DFT results

Within r2SCAN meta-GGA, glassy Al–Si–O–N (19.7 at.% Al, 18.2 at.% Si, 54 at.% O and 8.1 at.% N) (remark: a learned potential made the glass) is found to have a calculated gap with tail states of 3.741 eV.
Within HSE06 hybrid DFT, glassy Si–Y–Al–Ti–O–N (17.8 at.% Si, 11.5 at.% Y, 8.3 at.% Al, 2 at.% Ti, 42.2 at.% O and 18.1 at.% N) (remark: a learned potential made the glass) is found to have a calculated gap with tail states of 3.945 eV.
glassy Si$_{21.4}$Y$_{8.6}$Al$_{5.7}$O$_{64.3}$ was studied in HSE06 hybrid DFT (remark: a learned potential made the glass), where its calculated gap with tail states equals 6.004 eV.
Within HSE06 hybrid DFT, glassy Si$_{29.4}$Al$_{4.8}$O$_{65.9}$ (remark: a learned potential made the glass) is found to have a calculated gap with tail states of 6.308 eV.
glassy La–Si–Ti–O–N (20.1 at.% La, 16.2 at.% Si, 3.2 at.% Ti, 44.2 at.% O and 16.4 at.% N) was studied in HSE06 hybrid DFT (remark: a learned potential made the glass), where its calculated gap with tail states equals 3.960 eV.
Within r2SCAN meta-GGA, glassy Al–Si–O–N (21.8 at.% Al, 16.4 at.% Si, 54.4 at.% O and 7.4 at.% N) (remark: a learned potential made the glass) is found to have a calculated gap with tail states of 3.626 eV.
glassy SrTiO$_3$ was studied in HSE06 hybrid DFT (remark: a learned potential made the glass), where its calculated gap with tail states equals 4.81 eV.
Within r2SCAN meta-GGA, amorphous Al53Si35Sr12 oxynitride with 15% N (remark: a learned potential made the glass) is found to have a calculated gap with tail states of 3.519 eV.
Within r2SCAN meta-GGA, glassy Si$_{21.7}$Mg$_{12.2}$Sc$_{4.2}$O$_{61.9}$ (remark: a learned potential made the glass) is found to have a calculated gap with tail states of 4.482 eV.
Within r2SCAN meta-GGA, glassy Si$_{26.4}$Ta$_{4.6}$Ti$_{1.6}$O$_{67.4}$ (remark: a learned potential made the glass) is found to have a calculated gap with tail states of 4.073 eV.
Within HSE06 hybrid DFT, amorphous La45Si35Sc20 oxide (remark: a learned potential made the glass) is found to have a calculated gap with tail states of 5.662 eV.
Within HSE06 hybrid DFT, glassy Al–Si–O–N (21.4 at.% Al, 17.5 at.% Si, 49.5 at.% O and 11.6 at.% N) (remark: a learned potential made the glass) is found to have a calculated gap with tail states of 4.683 eV.
Within HSE06 hybrid DFT, amorphous Si51Y35Al14 oxide (remark: a learned potential made the glass) is found to have a calculated gap with tail states of 5.690 eV.
glassy Si–Ta–Al–O–N (19.7 at.% Si, 11.2 at.% Ta, 2 at.% Al, 60.4 at.% O and 6.7 at.% N) was studied in HSE06 hybrid DFT (remark: a learned potential made the glass), where its calculated gap with tail states equals 3.914 eV.
Within HSE06 hybrid DFT, glassy Si–Mg–Ti–O–N (24.6 at.% Si, 11.7 at.% Mg, 4 at.% Ti, 41.2 at.% O and 18.5 at.% N) (remark: a learned potential made the glass) is found to have a calculated gap with tail states of 3.456 eV.
glassy Si–Ta–O–N (28.4 at.% Si, 6.2 at.% Ta, 50.9 at.% O and 14.4 at.% N) was studied in r2SCAN meta-GGA (remark: a learned potential made the glass), where its calculated gap with tail states equals 2.525 eV.